First-principles data

| compound | symmetry | functional | formation energy from the elements [eV atom⁻¹] |
|---|---|---|---|
| orthorhombic RbY(TeO$_{3}$)$_{2}$ | Pnma, orthorhombic | r²SCAN+rVV10 | -2.1 |
| Ag2PdO2 | Immm | PBEsol | -0.2 |